According to DFT-HSE06, SrK2SiS3Se (P1, No. 1) has a me* of 0.33 m₀.